DFT (PBEsol) run on Zr3CuZn2 in P4/mmm finished: lowest zone-centre optic mode frequency (negative when imaginary) = 92.97 cm-1
DFT (PBEsol) run on V10InGa in C2/m, +2% biaxial strain in the (100) plane, other dimensions held finished: lowest zone-centre optic mode frequency (negative when imaginary) = 67.12 cm-1
SevenNet-l3i5 (machine-learned potential) run on LaAg2GeSi in I4mm finished: lowest zone-centre optic mode frequency (negative when imaginary) = 68.84 cm-1
r2SCAN meta-GGA run on RhIrScSi2 in I-4m2, #119 finished: lowest zone-centre optic mode frequency (negative when imaginary) = 127.8 cm-1
DFT-LDA run on InAsO2 in R-3m, #166, on the lattice of InScO2 finished: lowest zone-centre optic mode frequency (negative when imaginary) = 98.90 cm-1
DFT (PBEsol) run on ZnCdCuO3 in P-3m1, #164 finished: lowest zone-centre optic mode frequency (negative when imaginary) = -115.8 cm-1
r2SCAN meta-GGA run on Mo4ZrHf in F-43m, #216 finished: lowest zone-centre optic mode frequency (negative when imaginary) = 139.8 cm-1
SevenNet-0 (machine-learned potential) run on Al3InP2Sb2 in Cm, #8, +1.5% shear strain between [010] and [001] finished: lowest zone-centre optic mode frequency (negative when imaginary) = 50.38 cm-1
DFT (PBEsol) run on Hf4PtPd in P4/mmm, +1.2% uniaxial strain along [001] finished: lowest zone-centre optic mode frequency (negative when imaginary) = 62.17 cm-1
DFT (PBEsol) run on AlMoW2 in Ama2, #40 finished: lowest zone-centre optic mode frequency (negative when imaginary) = 126.0 cm-1, electron-phonon interaction constant lambda = 0.381, mean free path of electrons at 300 K = 6.035 nm
HISS run on Ir2Zr2Ca in I4/mmm, #139 finished: lowest zone-centre optic mode frequency (negative when imaginary) = 105.0 cm-1
r2SCAN meta-GGA run on Pt3Al in Pm-3m, -3.6% biaxial strain in the (001) plane, other dimensions held finished: lowest zone-centre optic mode frequency (negative when imaginary) = 119.3 cm-1
r2SCAN meta-GGA run on MgPtLa2N in P4/mmm, #123 finished: lowest zone-centre optic mode frequency (negative when imaginary) = 10.10 cm-1
DFT (PBEsol) run on ScInAl2N4 in P-4m2, at 10 GPa finished: lowest zone-centre optic mode frequency (negative when imaginary) = 110.4 cm-1, κ_l,avg (300 K) = 58.75 W/(m K), κ_lat ⊥ c at 300 K = 78.30 W/(m K), c-axis lattice thermal conductivity at 300 K = 19.64 W/(m K), orientation-averaged phonon thermal conductivity at 300 K for isotopically pure material = 58.95 W/(m K)
r2SCAN meta-GGA run on CuMo2Ti3 in P4/mmm, #123 finished: lowest zone-centre optic mode frequency (negative when imaginary) = 68.39 cm-1
r2SCAN meta-GGA run on Nb8Cr in I4/mmm finished: lowest zone-centre optic mode frequency (negative when imaginary) = 109.0 cm-1